Simulation summary

Within GGA-PBEsol, orthorhombic Ti3VSiC2 in Cmcm is found to have a bulk modulus of 206 GPa.